Calculated properties

Crystal; Symmetry; Case; Method; Remark; Total spin-up minus spin-down population of the Au atoms [electrons]; Total spin-up minus spin-down population of the Cr atoms [electrons]; Total spin-up minus spin-down population of the Si atoms [electrons]
diamond cubic Si; Fd-3m; Au–Cr complex (Au_Si–Cr_i), charge q = +1, electron spin 1, symmetry ≈ C_3v; r2SCAN on HSE06 geometries; may be spin-contaminated; -0.27; 3.37; -1.10